Calculated properties

According to PBEsol ΔSCF on r²SCAN+rVV10 geometries, a surface Hf atom (bonded to 5 O, and to O of the adsorbate; 0.8 Å below the adsorbate-free surface's top heavy atom) beside intact adsorbed H2O on clean (001) face of HfO2 in the monoclinic phase (surface coverage 0.95 nm⁻²) (remark: its lab check passed, but had no case like this; the surface is metastable, as it has a lower form; at best metastable, as a reacted form is lower; less sure for a transition metal in a compound) has a XPS chemical shift of Hf 4f7/2 from the substrate component of 0.15 eV.